Calculated properties

[HSE] Hf3Ru6In2Ga [Immm]: density of states within about 0.4 eV of the Fermi level = 0.650 states/eV per atom, energy of mixing from HfRu2In and HfRu2Ga in the Fm-3m structure = 7.205 meV/atom
[r²SCAN] Y2TeSeH2 [P-6m2]: volume = 18 Å³ per atom
[vdW-DF-C09] K2MgCdSb2 [P-4m2]: calculated smallest direct gap = 0.527 eV
[B1WC] Cd2ZnSeTe2 [I-4m2] (remark: doubtful: the k-mesh, or the interpolation on it, may be too coarse): calculated smallest direct gap = 1.405 eV
[LDA] SnGeSeTe [P2_1/m]: lowest optical phonon at the zone centre (negative if imaginary) = 31.43 cm⁻¹
[HSE] KTlCu2Br3Cl [P1]: volume = 32 Å³ per atom
[GGA-PBEsol] YTaB4 [P6/mmm]: elastic constant C33 = 427.4 GPa, elastic constant C44 = 241.2 GPa, Drude plasma energy (mean over directions) = 4.540 eV, Drude plasma energy (in the basal plane) = 4.946 eV, Drude plasma energy (along c) = 3.593 eV, resistivity times mean free path, ρλ (mean over directions) = 18.61 10⁻¹⁶ Ω m²
[r²SCAN+SOC] Ga7PBi6 [I-4m2]: volume = 30 Å³ per atom
[LDA] NbZnIn2 [P4/mmm]: density of states within about 0.2 eV of the Fermi level = 0.705 states/eV per atom, mean Fermi velocity = 4.089 10⁵ m/s
[SCAN+rVV10] Ti6Ga2BC [Fm-3m]: formation energy = -0.6 eV per atom
[GGA-PBEsol] Na2SnGeI6 [R3]: calculated band gap = 1.2 eV
[GGA-PBEsol] BaPtBiO6 [P312]: density of states within about 0.2 eV of the Fermi level = 0.830 states/eV per atom
[r²SCAN] Ba4H4AtCl3 [I4mm]: formation energy = -1.7 eV per atom
[r²SCAN] BaSr2Pb3SeS5 [Cm]: electron effective mass = 0.30 electron masses
[r²SCAN] Mg2Rh [C2/c]: electron-phonon coupling constant λ = 0.272, electrons' mean free path at 300 K = 11.14 nm
[PBEsol+SOC] Cs2PbH4 [I4/mmm] (remark: without LO-TO splitting): highest zone-center phonon = 881 cm⁻¹